DFT results

an isolated neutral Al–Zr atom pair (lowest electronic state identified) was studied in scalar-relativistic r²SCAN, where its highest occupied orbital eigenvalue εH at 1.8 Å equals -3.76 eV, its highest occupied orbital eigenvalue εH at 2 Å equals -3.88 eV, its highest occupied orbital eigenvalue εH at 2.2 Å equals -3.80 eV and its highest occupied orbital eigenvalue εH at 2.4 Å equals -3.78 eV.

Within r²SCAN-D4/SMD//B3LYP-D4, the aqueous cleavage of the Si-Si bond of Si(OSiH3)(SiH3)2-SiH3 (a cluster model of silicon under its native oxide) by HF (with 3 extra explicit water molecules and 1 M etchant, via an associative route) (remark: this method missed its lab check; the change with temperature is unreliable) is found to have a log10 k (Eyring, per bond, k in s⁻¹, 80 °C, 1 M etchant) of -2.9.

Cl in place of Ir at the IrAl(110) / TaN(0001) (WC-type, Ta-terminated) coincidence interface (one solute atom per 1.14 nm², with TaN strained -0.4% and -4.2% to fit a 9:16 surface-cell match at 5.9° rotation) was studied in PBEsol (remark: the same calculation in r2SCAN missed its lab check; an idealized interface, with no sites tried inside the TaN; the conductor would break within itself first), where its solute-induced change in the work of separation per solute atom in the Rice-Wang model, solute on the TaN side after fracture (negative = embrittling) equals -3.95 eV.

vanadium disilicide (VSi₂) (space group P6₂22, hexagonal) was studied in r2SCAN (remark: not checked against measurements), where its bulk ballistic G/A along [101̄0] (T = 300 K) equals 0.402 ×10¹⁵ S/m².

Within r2SCAN, an O atom (neighbours Ga at 1.87 Å (which has 4 O), Zn at 1.98 Å (3 O), Zn at 2.01 Å (5 O), Zn at 2.15 Å (4 O); 2.55 Å from the defect) at an O vacancy holding one H (charge +1; as H on metal; the missing O was bonded to 1 In and 3 Zn; nearest metals Zn at 1.9 Å, Zn at 1.9 Å, Zn at 1.9 Å, In at 2.4 Å and Zn at 3.4 Å) in In-Ga-Zn oxide (amorphous, 1:1:4 metal atomic ratio) (remark: not checked against measurements; a learned potential made the glass; without the cell's charged background, about 0.2 eV higher per unit of positive charge; with the core hole its sign may differ) is found to have an initial-state contribution to the O 1s binding energy shift from the average over O atoms in the defect-free film of 0.23 eV and an O 1s BE shift (initial state only, same atom, defective minus pristine) of 0.70 eV.

SiH₃(NiPr₂) adsorbed on a bare NiSi(010) slab, Pnma convention with the shortest lattice constant along b (not dissociated, surface concentration 0.89E14 cm-2) was studied in vdW-DF2 (remark: the thin slab distorts; the surface is metastable, as it has a lower form), where its minimum H-Ni distance between adsorbate H and surface Ni equals 1.83 Å.

Within r²SCAN+rVV10, a freestanding (101)-oriented monoclinic Hf₀.₅Zr₀.₅O₂ (P21/c) thin film with a thickness of 5 cation layers (Hf/Zr/Hf/Zr plane sequence, bare faces) (remark: not checked against measurements; the k-mesh can miss a band edge) is found to have an electron affinity χ referenced to the bulk CBM on the side with the higher vacuum level of 3.03 eV and an electron affinity from the bulk CBM at the surface with the lower vacuum level of 2.33 eV.

silicon substituted on the hafnium site at the 180° domain wall on (010) in ferroelectric Pca2_1 Hf₀.₅Zr₀.₅O₂ (cations ordered in alternating (001) layers, Pbca-type wall reversing the tetragonal pattern but keeping polar-layer registry, q = 0 defect on the (0, 0, 0) site of the paraelectric parent cell, one per 53 Å² of wall, switching path with O going through the cation plane) was studied in PBEsol on r²SCAN+rVV10 geometries (remark: not checked against measurements), where its domain-wall step barrier through the defect, easier direction equals 0.368 eV, its barrier to the wall stepping through the defect in the less favourable direction equals 0.739 eV, its largest overall uphill energy for the domain wall to get past the defect, easier of the two directions equals 1.076 eV, its maximum cumulative energy rise as the domain wall passes the defect, harder direction equals 1.088 eV and its intrinsic domain-wall motion barrier (no defect) for the same wall area equals 0.729 eV.

Within CCSD(T)//ωB97X-D3(BJ), OH⁻ formation from gaseous AsO(OH) by electron-induced ion-pair dissociation, leaving AsO⁺ (remark: not checked against measurements) is found to have a thermochemical onset at 0 K of 10.43 eV.

the gas-phase dissociative electron attachment e⁻ + Ga(O)Me → GaO + CH3⁻ was studied in r²SCAN-D4//ωB97X-D3(BJ) (remark: not checked against measurements), where its thermochemical onset at 0 K equals 2.86 eV.

tungsten incorporated at one Si lattice site 2.5 Å beneath the Si-terminated (112) surface of WSi₂ (tetragonal) was studied in rev-vdW-DF2 (remark: this method missed its lab check on pure metals), where its E_sub (W replacing Si, solid W and Si as references) equals 1.97 eV and its E_segr from a like site at 4.4 Å depth to this site (negative if exothermic) equals -0.33 eV.

An In atom (bonded to 6 O; to 5 O without the defect; 2.87 Å from the defect) at interstitial H (charge -1; as a hydroxyl; nearest metals In at 2.7 Å, In at 2.8 Å, In at 2.9 Å, Ga at 2.9 Å and Ga at 2.9 Å) in In-Ga-Zn oxide (amorphous, 2:1:1 metal atomic ratio) was studied in LAK on r²SCAN geometries (remark: such values missed their lab check, which had only other elements; a learned potential made the glass; metals trap two of the electrons, and in HSE06 such forms are almost never as stable as charge +1; includes a lasting rearrangement of the glass; the sign means little, as η is near 1), where its nuclear quadrupole interaction constant C_Q(¹¹⁵In) equals -246 MHz.

Within scalar-relativistic r²SCAN, an isolated neutral He–Cu atom pair (lowest-energy spin-unrestricted solution found) is found to have a 2M_S at R = 0.25 Å of 1, a 2M_S at R = 0.3 Å of 1, a 2M_S at R = 0.35 Å of 1, a 2M_S at R = 0.4 Å of 1, a 2M_S at R = 0.45 Å of 1 and a 2M_S at R = 0.5 Å of 1.

Within r²SCAN with semicore states, an O atom (bonded to 1 In and 2 Zn at 1.90 to 2.11 Å) in amorphous indium-zinc oxide (1:1 In:Zn) (pristine, quenched model 3) (remark: such values missed their lab check; a learned potential made the glass) is found to have a C_Q(¹⁷O) of 2.20 MHz.

the reaction SiH2Cl2* → SiH2Cl* + Cl* on Ru/Si-terminated CsCl-type RuSi(110) was studied in rev-vdW-DF2 (remark: not checked against measurements), where its energy change of the surface reaction, each species adsorbed on its own equals 0.29 eV.

Within PBE0-D3(BJ)//ωB97X-D3(BJ), the gas-phase dissociative electron attachment e⁻ + Sn(iPr)(NMe2) → Sn(iPr) + NMe2⁻ (remark: not checked against measurements) is found to have a thermochemical onset at 0 K of 2.21 eV.

Within r²SCAN+rVV10, Hf-substituted anatase TiO₂ (5 Hf on Ti sites per 8 formula units) (one special quasirandom structure, stress-free, space group P2) (remark: not checked against measurements) is found to have an ECN of Hf of 5.9, a greatest distance of any Hf atom from its ideal site of 0.06 Å and a greatest distance of any O atom from its ideal site of 0.14 Å.

the reaction Al(CH3)2(Cp)* → Al(CH3)(Cp)* + CH3* on Al-terminated γ-TiAl(110) was studied in RPBE//rev-vdW-DF2 (remark: the saddle has no imaginary mode on a rigid slab; the top lies below the separated reactants or products), where its transition-state energy referenced to the vapour-phase reactant equals 0.11 eV.

Within HSE06 ΔSCF on r²SCAN+rVV10 geometries, a surface Hf atom (bonded to 6 O, and to O of the adsorbate; 1.6 Å below the adsorbate-free surface's top heavy atom) beside intact adsorbed SiMe3(OEt) on hydroxylated monoclinic HfO2(-111), with 2.3 terminal OH and 2.3 bridging OH per nm² (coverage 0.76 per nm²) (remark: its lab check passed, but had no case like this; its calibration, in a metal, may not carry over; less sure for a transition metal in a compound) is found to have a Hf 4f7/2 binding energy (referenced to the vacuum level of the adsorbate-free surface, calibrated to one measured line) of 21.66 eV.

Within ωB97M-V//ωB97X-D3(BJ), gaseous PH(SiMe3) (name: hydrido(trimethylsilyl)phosphorus) (remark: not checked against measurements) is found to have an adiabatic ionisation potential (AIP) for forming the rearranged cation of 7.04 eV.

The reaction Mo(NtBu)2(NMe2)2 → Mo(NtBu)2(NMe2)* + NMe2* (Mo(NtBu)2(NMe2)2 = bis(tert-butylimido)bis(dimethylamido)molybdenum) at a full inhibitor layer of acetylacetone (enol) (bound by Hacac → C5H7O2* + ½ H2; 2.7 per nm²), less one molecule per cell, on clean W(110) (1.48 nm² surface unit cell) was studied in rev-vdW-DF2//r²SCAN+rVV10 (remark: not checked against measurements; its electronic state is in doubt), where its ETS relative to the separated reactants equals 0.49 eV, its activation energy Ea referenced to the adsorbed state equals 0.67 eV and its change in transition-state energy due to the inhibitor (inhibited − uninhibited, most favorable site on each) equals 5.24 eV.

Within ωB97M-V/C-PCM//B3LYP-D4, the aqueous cleavage of the Ge-O bond of Ge(OH)3-OSiH3 (a cluster model of SiGe's oxide) by water (helped by NH3) (with 3 extra explicit water molecules and 1 M etchant, via an associative route) (remark: this method missed its lab check; the change with temperature is unreliable) is found to have a log10 k (Eyring, per bond, k in s⁻¹, 80 °C, 1 M etchant) of 4.7.

Within ωB97M-V//ωB97X-D3(BJ), dissociative ionization of gaseous TiCl₃(NH₂) by electron impact to give TiCl₃ + NH₂⁺ + 2 e⁻ (remark: not checked against measurements; unsure, as CCSD(T) disagrees) is found to have a thermochemical onset at 0 K of 14.31 eV.

Within ωB97X-D3(BJ), gaseous ZrCpMe2⁻ (singlet, anion of: (cyclopentadienyl)dimethylzirconium) (remark: a ground state's spin is unsure) is found to have a minimum Zr–C distance between central atom and ligand of 2.301 Å, a longest Zr–C distance from the central atom to a ligand of 2.590 Å, a C–Zr–C angle of 120 °, a smallest angle between the Zr–C and Zr–Cp vectors of 112 ° and a θ_max(C–Zr–Cp) of 128 °.

Within CCSD(T)//ωB97X-D3(BJ), the gas-phase dissociative ionization e⁻ + WO(NMe2) → WO⁺ + NMe2 + 2 e⁻ (remark: not checked against measurements) is found to have a thermochemical onset at 0 K of 11.41 eV.

Cleavage through a sheet of Zn on Al sites in the (111) plane of Al (space group Fm-3m) (3.63 Zn per nm² or 1 per 4 primitive cells of the plane, neutral cell, cut between atomic planes 2.30 Å apart, with Zn on the relaxed surface after cleaving) was studied in r2SCAN, where its Bader charge on Zn equals -0.44 e, its nearest Zn–Al separation equals 2.821 Å and its height of zinc relative to the outermost substrate atom equals -0.01 Å.

Si–H bond scission in adsorbed SiH on Rh(211) with a Si precoverage of 20.6 × 10^14 cm⁻² (1.07 nm² surface supercell) was studied in RPBE//rev-vdW-DF2 (remark: the surface itself rearranges; the layer rearranges into a lower form than its reference; an adsorbed state may be short-lived; the layer has a lower arrangement that the search missed; the barrier may be too high, as the path starts above the reactants' lowest state; counts from the reactant's rearranged layer; the top may be too high, as its layer is in a higher form than the reactant's; a lower path, on which other bonds change too, may exist), where its activation energy of the reverse reaction from the separately adsorbed products equals 1.10 eV.

A free-standing 1.99 nm diameter [110] nanowire of Cu (space group Fm-3m) (69 atoms per repeat) was studied in PBEsol on rescaled r²SCAN geometries (remark: this method missed its lab check on elements' work functions), where its electron work function equals 4.68 eV.

Within r²SCAN+rVV10, the ligand transfer F* + AlCl(CH3)2 → Cl* + AlF(CH3)2, which hands Cl to a top Hf atom (originally bonded to 6 F) on a-HfF₄ (surface unit cell of 1.39 nm²) (remark: not checked against measurements; one site of one small amorphous model) is found to have an overall reaction energy, separated reactants to separated products of -0.03 eV, a reaction energy before product desorption, relative to the separated reactants of -1.56 eV and an E_des(product) of 1.53 eV.

carborundum (SiC) (space group P6₃mc, hexagonal) (4H phase, compressed in the [0001] direction, lateral and shear stresses relaxed) was studied in PBEsol (remark: the structure may change to another form before the highest stress; past the first instability in r2SCAN), where its σ_true (compression positive) at compressive strain ε = 23% equals 85.6 GPa, its σ_true (compression positive) at compressive strain ε = 23.5% equals 85.7 GPa, its σ_true (compression positive) at compressive strain ε = 24% equals 85.4 GPa, its σ_true (compression positive) at compressive strain ε = 26% equals 87.2 GPa, its σ_true (compression positive) at compressive strain ε = 28% equals 89.1 GPa and its σ_true (compression positive) at compressive strain ε = 30% equals 91.4 GPa.

Within HSE06 ΔSCF on r²SCAN+rVV10 geometries, an N atom (in C9H24HfN3; bonded to 2 C and Hf; one of 3 alike) of the adsorbed product of the step Si-H* + Hf(NEtMe)4 → Si-Hf(NEtMe)3* + HNEtMe on 2×1-reconstructed Si(100) slab with both atoms of every dimer singly H-terminated (at a coverage of 0.85/nm²) (remark: its lab check passed, but had no case like this; the product may have lower forms) is found to have a N 1s binding energy (referenced to the vacuum level of the adsorbate-free surface, calibrated to one measured line) of 402.78 eV.

Within PBEsol on r²SCAN geometries, a Mn atom occupying a Ti lattice site in dititanium nitride (Ti₂N) (space group P4₂/mnm, tetragonal) (remark: not checked against measurements) is found to have a Mn impurity formation energy, referenced to bulk Mn and bulk Ti of 1.78 eV.